DFT results

With r2SCAN+rVV10, we obtain for orthorhombic Ba3 Bi2 Pd1 [Pnma, no. 62] (remark: another defect is cheaper) an energy of the cheapest swap of two unlike atoms of 1.92 eV. Calculations on hexagonal Ge2 Ni5 [P63cm, no. 185] with r2SCAN (remark: another defect is cheaper) yield an energy of the cheapest swap of two unlike atoms of 1.81 eV. With r2SCAN+rVV10, we obtain for tetragonal Ga1 Nd1 Sb2 [I-42d, no. 122] an energy of the cheapest swap of two unlike atoms of 0.85 eV. With r2SCAN, we obtain for trigonal As2 Mn1 Ti1 [P-3m1, no. 164] an energy of the cheapest swap of two unlike atoms of 0.63 eV. Calculations on orthorhombic Lu2 Se4 Sr1 [Pnma, no. 62] (elements: metals) with r2SCAN yield an energy of the cheapest swap of two unlike atoms of 1.73 eV. With r2SCAN, we obtain for LuGe2 [Cmcm] an energy of the cheapest swap of two unlike atoms of 2.57 eV. Calculations on cubic As1 Ga8 P7 [F-43m, no. 216] with HSE06 yield an energy of the cheapest swap of two unlike atoms of 3.18 eV. Calculations on rhombohedral Al4 Mn1 Pd2 [R-3m, no. 166] (elements: metals) with r2SCAN yield an energy of the cheapest swap of two unlike atoms of 0.38 eV. With r2SCAN+rVV10, we obtain for tetragonal Ag2 Al1 In1 Se4 [I-4, no. 82] an energy of the cheapest swap of two unlike atoms of 0.08 eV. With HSE06, we obtain for Cu2CdSiSe4 [Pmn21] an energy of the cheapest swap of two unlike atoms of 0.33 eV. With r2SCAN+rVV10, we obtain for monoclinic K1 Mg1 Sb1 Te3 [P21/m, no. 11] (remark: another defect is cheaper) an energy of the cheapest swap of two unlike atoms of 1.06 eV. Calculations on hexagonal Cu1 K1 Te1 [P63/mmc, no. 194] with r2SCAN+rVV10 (remark: another defect is cheaper) yield an energy of the cheapest swap of two unlike atoms of 2.55 eV. Calculations on tetragonal In2 Na1 P1 Se2 [I-4m2, no. 119] with r2SCAN+rVV10 yield an energy of the cheapest swap of two unlike atoms of 1.60 eV. With r2SCAN, we obtain for rhombohedral Ni3 Pt4 [R3, no. 146] an energy of the cheapest swap of two unlike atoms of -0.08 eV. With r2SCAN, we obtain for K2AuSb [Cmcm] an energy of the cheapest swap of two unlike atoms of 1.23 eV. With r2SCAN, we obtain for monoclinic Cu2 Hg1 Se1 Sn1 Te3 [Cm, no. 8] an energy of the cheapest swap of two unlike atoms of 0.15 eV. Calculations on monoclinic Ag2 Hg1 S1 Se3 Si1 [Cm, no. 8] with r2SCAN+rVV10 yield an energy of the cheapest swap of two unlike atoms of 0.08 eV. With r2SCAN, we obtain for rhombohedral Al2 Co1 Fe4 [R-3m, no. 166] (elements: metals) an energy of the cheapest swap of two unlike atoms of -0.45 eV. With r2SCAN, we obtain for tetragonal As3 Ni12 Si1 [P4/mmm, no. 123] an energy of the cheapest swap of two unlike atoms of -0.01 eV. Calculations on monoclinic As2 Fe1 V1 [P21/m, no. 11] (elements: metals) with r2SCAN yield an energy of the cheapest swap of two unlike atoms of 0.23 eV. Calculations on orthorhombic Sc1 Se1 Te1 [Cmcm, no. 63] with r2SCAN+rVV10 yield an energy of the cheapest swap of two unlike atoms of 2.90 eV. Calculations on Sr5Sn2P6 [Pbam] with r2SCAN yield an energy of the cheapest swap of two unlike atoms of 3.09 eV. With r2SCAN, we obtain for rhombohedral Al3 Cu1 Sc2 [R-3m, no. 166] an energy of the cheapest swap of two unlike atoms of 0.19 eV. Calculations on orthorhombic Ge1 Mn5 Si2 [Amm2, no. 38] with r2SCAN+rVV10 yield an energy of the cheapest swap of two unlike atoms of -0.07 eV.